{"compound": "hexagonal La2O3", "system": "Cr on the La site, charge -2, spin 5/2, about C1 symmetry, nucleus: Cr with 2 O at 2.03 Å, part of the defect and with the most spin", "method": "r²SCAN on HSE06 geometries", "remark": "not checked against measurements; this charge is never the stable one; the ground state is unsure", "nuclear quadrupole coupling e²qQ/h of ⁵³Cr [MHz]": 32.8}